DFT results

| Formula | Symmetry | System | Functional | Remark | Result |
|---|---|---|---|---|---|
| InGa3AsBi3 | Amm2 | - | WC | - | calculated energy gap 0.00 eV |
| hexagonal YC2 | P6/mmm, no. 191 | - | WC | - | density of electronic states g(E) within roughly 0.2 eV on either side of the Fermi level 0.399 states/eV per atom; average band velocity magnitude at EF 6.455 10⁵ m/s |
| monoclinic HfZr2S2Se2Te2 | Cm, no. 8 | - | r2SCAN+D3(BJ) | - | lattice parameter along the a axis 14.92 angstrom; unit-cell parameter b 3.778 angstrom; length of lattice vector c 8.976 angstrom; crystal density 5.743 g/cm3; mean distance to the closest neighbouring atom 2.654 angstrom; conventional unit-cell parameter β 106.6 degrees |
| TaW3Mo4 | Pmmm | on the lattice of TaNb3Mo4 | r²SCAN | - | density of electronic states g(E) within roughly 0.2 eV on either side of the Fermi level 0.490 states/eV per atom |
| tetragonal ordered KNaS0.5Se0.5 | P4mm, no. 99 | - | PBEsol | - | effective mass of electrons 0.26 mₑ |
| tetragonal TiHfSb | I4/mmm, no. 139 | cell parameters taken from TiTaSb | PBEsol | without LO-TO splitting | top zone-centre optical mode 264 cm-1 |
| SrYAg2 | P4/mmm | on the lattice of SrCaAg2 | r²SCAN | - | average band velocity magnitude at EF 4.492 10⁵ m/s; direction-averaged Drude plasma frequency 4.719 eV; free-carrier plasma energy in the ab plane 4.852 eV; free-carrier plasma energy in the c direction 4.441 eV; orientation-averaged ρλ product 11.87 10⁻¹⁶ Ω m²; basal-plane ρλ 11.39 10⁻¹⁶ Ω m² |
| tetragonal GaB2N2P | I-4m2, no. 119 | ε_biax = -1.5% in the (110) plane, all other strains zero | HSE06 | - | calculated energy gap 1.78 eV |
| CsPd2H | Fd-3m | - | LDA | - | calculated energy gap 0.79 eV |
| tetragonal Ti3CuZn2 | P4/mmm, no. 123 | - | PBEsol | without LO-TO splitting | top zone-centre optical mode 245 cm-1 |
| orthorhombic Li2ZnBr2Cl2 | Cmm2, no. 35 | - | LDA | - | calculated energy gap 3.83 eV |
| rhombohedral Ba2LaRuO6 | R-3, no. 148 | under biaxial strain of +1.5% in the (0001) plane | LDA (VWN) | not the ground state | net magnetic moment μ 0.29 μ_B/atom |
| rhombohedral PtSSe | R-3m, no. 166 | +3.6% [1-100]/[0001] shear strain | HSE06+D3(BJ) | - | calculated smallest direct gap 1.252 eV; elastic strain energy 1.200 meV per atom; τ 0.463 GPa |
| tetragonal CaFeMnP2 | I-4m2, no. 119 | - | LDA | doubtful: it includes the strain energy of another functional's geometry | formation enthalpy -0.97 eV/atom |
| orthorhombic AgAlSeTe | I212121, no. 24 | - | PBEsol | - | formation enthalpy -0.42 eV/atom |
| orthorhombic Ga5AlAs6 | C222, no. 21 | - | r2SCAN0 | - | V/N 22.5 Å³ per atom |